Computed values

r2SCAN molecular dynamics run on clean β-Si3N4 (0001) surface after reconstruction, one impact of a neutral 25 eV Ar atom, incident along the normal, aimed at a point 0.1 Å from the highest atom, which is N, on a line that passes 0.10 Å from N at the top and 1.47 Å from Si 0.6 Å below the top, slab at 0 K (remark: not checked against measurements; one trajectory, not a mean) finished: number of the slab's bonds left broken = 0.00
TASK run on a Si dangling bond (backed by three N) with added NH2 near the interface of Si3N4 on the polar faces of GaN, 1.0 Å into the amorphous Si3N4 from interface 2, the N face, (000-1), of GaN against Si3N4 (remark: one site in one model; one charge is only metastable; the glass itself may hold the carrier; a lower structure may be missing; the carrier is trapped on other atoms nearby; the same calculation in HSE06 missed its lab check) finished: transition level above valence band of GaN (+1/0) = 0.29 eV
optB88-vdW on rev-vdW-DF2 geometries run on bare Al(111), ordered monolayer of the carboxylic acid C7H5F9O2 (R-COOH → RCOO* + ½ H2, R = 1H,1H,2H,2H-perfluorohexyl) (remark: this kind of calculation missed its lab check) finished: packing density with the lowest energy per molecule (out of 2.42, 2.9 and 3.63) = 3.63 molecules/nm²
HSE06 + transition-state theory with r2SCAN prefactors run on interstitial H in amorphous Ga-Zn oxide (Ga:Zn = 1:1), 162-atom sample no. 5 (remark: a learned potential made the glass; the activation energy is too high, to judge by measurements) finished: log10 of the defect's diffusivity in cm²/s (at 100 °C, Fermi level at the conduction band minimum, with trapping at charge -1) = -15.0, log10 of the defect's diffusivity in cm²/s (at 200 °C, Fermi level at the conduction band minimum, with trapping at charge -1) = -12.2
r2SCAN on HSE06 geometries run on 4H-carborundum, Cl–F defect pair (Cl_C–F_i), 4H polytype, charge -1, spin 1/2, on the hexagonal site of C, about C1 symmetry, nucleus: C with 4 Si at 1.84 to 1.89 Å, 1.84 Å from the atom with the most spin (remark: in a test radical the isotropic part was over 25% off the all-electron value) finished: isotropic ¹³C hyperfine coupling a = 26.3 MHz, axial ¹³C hyperfine coupling b (A∥ = a + 2b) = 2.53 MHz
r2SCAN+rVV10 run on CF2 on Ge(111) terminated by one H atom per surface Ge atom, coverage 0.80 per nm², intact (remark: at best metastable, as a reacted form is lower in r2SCAN+rVV10) finished: shortest bond from adsorbate C to surface H = 1.25 Å, largest change in C-F bond length on adsorption = 0.033 Å
harmonic transition-state theory on optB88-vdW//rev-vdW-DF2 run on the reaction ScCp3* → ScCp2* + (Cp)* on Sc/Si-terminated ScSi(010) (axes c < a < b) (remark: the same calculation in rev-vdW-DF2 missed its lab check on barriers; only an estimate, as no saddle converged) finished: log10 of the backward rate constant in s⁻¹ (300 °C, per site at unit coverages) = 3.4, log10 of the reaction probability per collision from the gas (300 °C) = 0.0
RPBE on r2SCAN geometries run on trigonal Ni2Al3 (#164), Fe incorporated on the Ni sublattice (Fe_Ni), rich limits set by the pure elements or spontaneous vacancies, ignoring other compounds (remark: not checked against measurements) finished: solution energy (Ni-rich, Fe from bulk Fe) = 1.15 eV, solution energy (Al-rich, Fe from bulk Fe) = -0.34 eV
HSE06 run on baddeleyite-type hafnium(IV) oxide, In–Zr defect pair (In_Hf–Zr_Hf), charge 0, spin 1/2, about C1 symmetry, nucleus: O with 3 Hf at 2.09 to 2.15 Å and 1 O at 2.33 Å, 2.33 Å from the atom with the most spin finished: principal ¹⁷O hyperfine value (smallest in size) = 1.89 MHz, principal ¹⁷O hyperfine value (middle in size) = 2.77 MHz, principal ¹⁷O hyperfine value (largest in size) = -144 MHz, core-polarization part of the isotropic ¹⁷O hyperfine coupling = 41.5 MHz
r2SCAN+rVV10 run on bare Rh(111), band of the symmetric Rh-C stretch of CH3 bonded to two Rh (one mode per cell) at the reacting site after the step OMe* → O* + CH3* (earlier: OMe is adsorbed alone), 1.0 nm² cell (remark: the product may have lower forms) finished: mean length of the stretching bonds = 2.133 Å, Cartesian force constant between the bond's two atoms (along the bond) = 5.3 eV/Å²
TASK run on V_Ga + 2 H near the Al2SiO5/GaN(0001) interface, 3.5 Å into the GaN from interface 1, the Ga face, (0001), of GaN against Al2SiO5 (remark: one site in one model; a metastable level in HSE06; a broken-symmetry spin state; the same calculation in HSE06 missed its lab check) finished: transition level above valence band of GaN (+1/0) = 0.03 eV
RPBE run on 2H-moly disulfide (#194), O–Ti defect pair (O_S–Ti_Mo), 2H polytype, at the measured lattice, charge -2, Cs symmetry, local vibrational mode: the 2nd highest of 3 (remark: may lie within the host's longitudinal optical band) finished: harmonic wavenumber = 479 cm-1
DD-r2SCAN run on wurtzite gallium mononitride, B–vacancy defect pair (B_Ga–V_N), net spin 0 μB at charge +3 and 1 μB at charge +2 (remark: one charge is never the lowest (negative U); such values missed their lab check) finished: vertical emission energy if radiative (electron capture at charge +3) = 1.54 eV, vertical photoionization energy (electron release from charge +2) = 3.60 eV, vertical emission energy if radiative (hole capture at charge +2) = 0.09 eV, vertical photoionization energy (hole release from charge +3) = 2.15 eV
DD-PBE0 on HSE06 geometries run on cubic MgO (magnesium monoxide) (#225), Tc incorporated on the Mg sublattice (Tc_Mg), charge +2, spin 3/2, about Oh symmetry finished: net spin on all the Mg atoms = 0.01 electrons, net spin on all the O atoms = 0.57 electrons, net spin on all the Tc atoms = 2.42 electrons
PBEsol on HSE06 geometries run on 2H-aluminium nitride, Sc–vacancy defect pair (Sc_Al–V_Al), charge 0, spin 3/2, about Cs symmetry, nucleus: Sc with 4 N at 2.00 to 2.11 Å, part of the defect, 4.44 Å from the atom with the most spin (remark: transition-metal guests' couplings missed their lab check) finished: isotropic ⁴⁵Sc hyperfine coupling a = -3.83 MHz, axial ⁴⁵Sc hyperfine coupling b (A∥ = a + 2b) = 1.50 MHz
r2SCAN-D4/SMD//B3LYP-D4 run on breaking of the Si-N bond by OH⁻(aq) in SiN_x modeled as the cluster Si(NH2)(OH)2-NH2, 3 further explicit waters, etchant at 1 mol/L, associative path (remark: this method missed its lab check) finished: Gibbs energy of the fourth intermediate relative to the separated reactants (adduct, 25 °C) = -2.0 kJ/mol, Gibbs energy of the fourth transition state relative to the separated reactants (Si-N breaks, 25 °C) = 0.3 kJ/mol
PBEsol run on Re6/Pt(111), unreacted with the surface (remark: the same calculation in r2SCAN+rVV10 missed its lab check) finished: energy of the heaped or upright form less the flat-lying form = 0.42 eV
PBEsol run on zinc-blende ZnS(110) slab bearing two intact H2S, one SH and one H for every three surface Zn atoms, band of the less bonded S-H stretch of hydrogen-bonded SH2 bonded to Zn (2 modes per cell) at the reacting site before the step S-H* + MoO2Cl2 → S-MoO2Cl* + HCl, 1.2 nm² cell finished: mean length of the stretching bonds = 1.393 Å
HSE06 on r2SCAN geometries run on non-crystalline In2O3, In atom (bonded to 4 O; 3.37 Å from the defect) at an O vacancy holding one H (charge +1; as H on metal; the missing O was bonded to 4 In; nearest metals In at 2.1 Å, In at 2.1 Å, In at 2.4 Å, In at 2.5 Å and In at 3.5 Å) (remark: such values missed their lab check, which had only other elements; a learned potential made the glass) finished: quadrupole coupling C_Q of ¹¹⁵In = 286 MHz
rev-vdW-DF2 with HSE06 band edges run on cubic Ga3AlP4 (#215), Co incorporated on the Al sublattice (Co_Al), an ordered alloy, with the pure elements as reservoirs (remark: not checked against measurements) finished: formation energy with Fermi level in mid gap = 1.90 eV, most stable charge with Fermi level in mid gap = -1 e
spin-polarized r2SCAN+rVV10 on geometries relaxed without spin run on zero-bias MIM junction of FE ZrO2(001) (Pca2_1) with Ti(0001) on both sides, 8 cation planes thick, hcp Ti strained to fit the film, abrupt single-domain model, polarization counted from cubic fluorite (remark: the same calculation in HSE06 missed its lab check; the film became distorted at an interface) finished: electron barrier (interface that the polarization points away from) = 0.76 eV, electron barrier (interface that the polarization points toward) = 0.45 eV
PBE0-D3(BJ)/SMD//B3LYP-D4 run on the aqueous cleavage of the Si-N bond of Si(NHSiH3)F2-NHSiH3 (a cluster model of silicon nitride) by water (helped by NH3), 3 further explicit waters, etchant at 1 mol/L, an alternative to the lowest path found, associative path (remark: this method missed its lab check; ωB97M-V's Si-N barriers are far below those from measured etch rates) finished: Gibbs energy barrier at 25 °C (largest rise from the reactants or any minimum reached first) = 41.7 kJ/mol
r2SCAN+rVV10 run on bare W(110), band of the skeletal bend at C bonded to two C, N and two W (mixed with the skeletal bend at CH bonded to two C and two W; skeletal bend at CH bonded to two C and W; the highest in wavenumber of 3 such; one mode per cell) at the reacting site after the step aniline → NHPh* + H* (aniline dissociates at a bond to H), 1.1 nm² cell (remark: the product may have lower forms) finished: share of the named motion in the band = 22 %
binary-encounter-Bethe (BEB) theory on G0W0 levels//ωB97X-D3(BJ) run on gaseous TaCl4(NH2), name: amidotetrachlorotantalum (remark: not checked against measurements) finished: total electron-impact ionization cross section at 100 eV = 19.9 Å², total electron-impact ionization cross section at 200 eV = 15.5 Å², total electron-impact ionization cross section at 500 eV = 8.93 Å², total electron-impact ionization cross section at 1000 eV = 5.37 Å²
r2SCAN ΔSCF on r2SCAN+rVV10 geometries run on bare, unpassivated (-111) surface of the monoclinic polymorph of ZrO2, Si atom (bonded to 4 F, and to O of the surface) of intact adsorbed SiF4, coverage 0.75 per nm² (remark: not checked against measurements; at best metastable, as a reacted form is lower) finished: core-level Si 2p3/2 binding-energy shift (relative to Si bonded to 4 F in gaseous SiF4) = -3.19 eV, initial-state part of the Si 2p3/2 shift (relative to Si bonded to 4 F in gaseous SiF4) = -1.09 eV, final-state (screening) part of the Si 2p3/2 shift (relative to Si bonded to 4 F in gaseous SiF4) = -2.10 eV
HSE06 on r2SCAN geometries run on indium zinc oxide (amorphous, 1 In per 1 Zn), H atom (neighbours Zn at 1.64 Å (which has 3 O), In at 1.91 Å (4 O); nearest O at 2.90 and 2.96 Å) at an O vacancy holding one H (charge 0; as H on metal; the missing O was bonded to 1 In and 2 Zn; nearest metals Zn at 1.6 Å, In at 2.1 Å, Zn at 2.3 Å, In at 2.9 Å and Zn at 3.4 Å) (remark: a learned potential made the glass; this form is never the stable one in HSE06) finished: net s spin on the atom (in its PAW sphere) = 0.010 electrons
HSE06 run on polar orthorhombic (Pca21) HfO2 with La on 12.5% of the cation sites and compensating vacancies on 3.12% of the O sites, with the dopants filling adjacent cation planes in turn, normal to the polar phase's b axis, stress-free, Hf28La4O62 cell finished: mean static permittivity (at fixed strain) = 23.5, static permittivity along the long axis a (at fixed strain) = 21.3, static permittivity along b (at fixed strain) = 23.2, static permittivity along the polar axis c (at fixed strain) = 26.0
HISS run on wurtzite zinc monoxide (#186), N–vacancy defect pair (N_O–V_Zn), net spin 1 μB at charge 0 and 2 μB at charge -1, in a metastable form at charge 0 (remark: one charge is never the lowest (negative U); may be a broken-symmetry spin state; such values missed their lab check) finished: relaxation energy (charge 0, from the geometry of charge -1) = 0.92 eV, Huang Rhys factor (charge 0, from the geometry of charge -1) = 29, effective phonon energy (charge 0, along the 0/-1 configuration coordinate) = 27 meV, relaxation energy (charge -1, from the geometry of charge 0) = 1.08 eV, Huang Rhys factor (charge -1, from the geometry of charge 0) = 29, effective phonon energy (charge -1, along the 0/-1 configuration coordinate) = 33 meV
r²SCAN run on Hf on Si's site near the interface of HfO2 on Si(001), 8.1 Å into the Si from interface 2, the lower (001) face of Si against HfO2, at a site bonded to 4 Si (remark: one site in one model; shallow levels aren't counted) finished: stable charge across the gap of Si = 0.00 e
r²SCAN run on V_O + 2H defect close to the β-Ga2O3(-201)/amorphous Al2O3 interface, 3.1 Å into the amorphous Al2O3 from interface 1 (remark: one site in one model; a lower structure may be missing; the passivant doesn't stay bonded at the defect; its depth differs with its charge; not checked against measurements) finished: binding energy (positive if bound) relative to 2 free H atoms (Fermi level at the VBM of β-Ga2O3) = 8.99 eV, binding energy (positive if bound) relative to 2 free H atoms (Fermi level at mid-gap of β-Ga2O3) = 5.97 eV
binary-encounter-Bethe (BEB) theory on Hartree-Fock orbitals with an ωB97M-V threshold run on gaseous TiCl3(OEt), name: trichloro(ethoxo)titanium (remark: not checked against measurements) finished: electron-impact ionization rate coefficient (Maxwellian electrons, kT = 2 eV) = 2.3e-16 m³/s
PBEsol on HSE06 geometries run on diamond (carbon), Be–C defect pair (Be_C–C_i), charge -1, spin 1/2, about C1 symmetry (remark: this charge is never the stable one) finished: net spin on all the Be atoms = 0.01 electrons, net spin on all the C atoms = 0.99 electrons